Computed values

Within PBEsol, MgPtNiIn (space group #216) is found to have a ΔEf of -0.44 eV/atom. Within WC, ordered Mg3Si0.5Ge1.5 (space group #74) (remark: doubtful: it includes the strain energy of another functional's geometry) is found to have a ΔEf of -0.16 eV/atom. ScIrAl (space group P-62m) was studied in PBEsol, where its ΔEf equals -0.92 eV/atom. Within optB88-vdW, Ca3Al3Sn2SbO14 (space group P321) (remark: doubtful: it includes the strain energy of another functional's geometry) is found to have a ΔEf of -2.58 eV/atom. La4AsS7 (space group P-4m2) was studied in GAM (remark: doubtful: it includes the strain energy of another functional's geometry), where its ΔEf equals -1.36 eV/atom. Within r2SCAN+D3(BJ), C9H3I2NO2S (space group C2/c) is found to have a ΔEf of -0.06 eV/atom. Within RPA@r2SCAN, ZrO2 (space group Pbcn) is found to have a ΔEf of -3.65 eV/atom. In experiments on ZrO2 (phase not stated), the formation enthalpy is -1080 kJ/mol (298 K). Ni6In2SnSb (space group P-6m2) was studied in SCAN (remark: doubtful: it includes the strain energy of another functional's geometry), where its ΔEf equals -0.12 eV/atom. CaAu4In2Sn (space group #166) was studied in PET-OMat-S (machine-learned potential), where its ΔEf equals -0.36 eV/atom. Within r²SCAN, Ti4NbCN4 (space group R3m) is found to have a ΔEf of -1.65 eV/atom. V3Cr2 (space group #139) was studied in PBEsol, where its ΔEf equals -0.07 eV/atom. Within SevenNet-l3i5 (machine-learned potential), HfSi3S8 (space group #12) is found to have a ΔEf of -0.56 eV/atom.